First-principles data

r²SCAN predicts that the (001) surface plane of B19 WIr in Pmma, No. 51 (film thickness 9.7 Å) has a density of electronic states g(E) within roughly 0.2 eV on either side of the Fermi level of 0.823 states/eV per atom. PBEsol gives the (010) surface plane of ZrHfSi2 in P21/m, No. 11 (film thickness 5.6 Å) a density of electronic states g(E) within roughly 0.2 eV on either side of the Fermi level of 0.411 states/eV per atom. PBE gives beta-MoB in Cmcm a density of electronic states g(E) within roughly 0.2 eV on either side of the Fermi level of 0.444 states/eV per atom and an average vF of 5.858 10⁵ m/s. PBE predicts that the (11-20) surface plane of NiHI in P63/mmc, No. 194 (film thickness 11.1 Å) has a density of electronic states g(E) within roughly 0.2 eV on either side of the Fermi level of 0.649 states/eV per atom. PBE predicts that the (11-20) surface plane of CSi3 in P3m1, No. 156 (film thickness 10.1 Å) has a density of electronic states g(E) within roughly 0.2 eV on either side of the Fermi level of 0.162 states/eV per atom. rVV10 gives the (001) surface plane of rocksalt scandium monocarbide in Fm-3m, No. 225 (film thickness 13.9 Å) a density of electronic states g(E) within roughly 0.2 eV on either side of the Fermi level of 0.807 states/eV per atom. PBEsol gives cadmium germanium nitride (CdGeN2) in P3m1, No. 156 a density of electronic states g(E) within roughly 0.2 eV on either side of the Fermi level of 0.114 states/eV per atom, a GH of 48.67 GPa, a Hill-averaged Young's modulus of 129.7 GPa, a second-order elastic constant C11 of 174.1 GPa, a second-order elastic constant C12 of 91.39 GPa and a second-order elastic constant C13 of 87.52 GPa. PBEsol predicts that the (101) surface plane of B2 nickel monoaluminide in Pm-3m, No. 221 (film thickness 12.2 Å) has a density of electronic states g(E) within roughly 0.2 eV on either side of the Fermi level of 0.447 states/eV per atom. r²SCAN gives epsilon-tricopper antimonide a density of electronic states g(E) within roughly 0.2 eV on either side of the Fermi level of 0.261 states/eV per atom. LDA gives the (100) surface plane of BaAgNiP2 in I-4m2, No. 119 (film thickness 6.2 Å) a density of electronic states g(E) within roughly 0.2 eV on either side of the Fermi level of 0.597 states/eV per atom. PBE predicts that diiron silicide (Fe2Si) in P-3m1, No. 164 has a density of electronic states g(E) within roughly 0.2 eV on either side of the Fermi level of 0.578 states/eV per atom, a spin polarisation of the electronic states near the Fermi level of 53.88 % and a maximum atom-resolved spin moment of 2.560 Bohr magnetons. PBEsol gives the (11-20) surface plane of Ga2NAs in R3m, No. 160 (film thickness 5.4 Å) a density of electronic states g(E) within roughly 0.2 eV on either side of the Fermi level of 0.422 states/eV per atom.